{"formula": "one adsorbed Mn atom on a (110)-oriented Ta substrate compressed by 1.5% along both in-plane directions", "xc": "PBEsol", "remark": "the same calculation in r2SCAN+rVV10 missed its lab check on metal adatoms", "E_b of the adatom relative to the free atom (negative = bound) [eV]": -3.824}
{"formula": "single gold atom on the (0001) face of zinc", "xc": "r2SCAN+rVV10", "remark": "this method missed its lab check on metal adatoms", "E_b of the adatom relative to the free atom (negative = bound) [eV]": -2.839}
{"formula": "single Co adatom on a single pseudomorphic layer of Ru on Rh(111)", "xc": "r2SCAN+rVV10", "remark": "this method missed its lab check on metal adatoms; the program warned about an electronic state; the slab's magnetism may be an artefact; the added element's arrangement is assumed", "E_b of the adatom relative to the free atom (negative = bound) [eV]": -4.218}
{"formula": "one adsorbed Ni atom on a (111)-oriented Al substrate compressed by 1.5% along both in-plane directions", "xc": "RPBE", "remark": "the same calculation in r2SCAN+rVV10 missed its lab check on metal adatoms", "E_b of the adatom relative to the free atom (negative = bound) [eV]": -3.606}
{"formula": "lone Cu adatom on biaxially stretched single-layer WSe₂ (1.5% tensile strain)", "xc": "HSE06+D3(BJ)//r2SCAN+rVV10", "remark": "the same calculation in r2SCAN+rVV10 missed its lab check on metal adatoms", "E_b of the adatom relative to the free atom (negative = bound) [eV]": -1.095}
{"formula": "single Zr atom adsorbed on clean MgO(100)", "xc": "rev-vdW-DF2", "remark": "the same calculation in r2SCAN+rVV10 missed its lab check on metal adatoms; functionals disagree on its spin", "E_b of the adatom relative to the free atom (negative = bound) [eV]": -2.059}
{"formula": "a single Mn adatom on TiN(111), with a full layer of NH in the places of the next N", "xc": "RPBE", "remark": "the same calculation in r2SCAN+rVV10 missed its lab check on metal adatoms; functionals disagree on its spin; an idealized termination", "E_b of the adatom relative to the free atom (negative = bound) [eV]": -1.541}
{"formula": "one adsorbed Ta atom on a (0001)-oriented Ti substrate compressed by 3% along both in-plane directions", "xc": "PBEsol", "remark": "the same calculation in r2SCAN+rVV10 missed its lab check on metal adatoms; the program warned about an electronic state; the clean slab's structure differs between functionals", "E_b of the adatom relative to the free atom (negative = bound) [eV]": -7.171}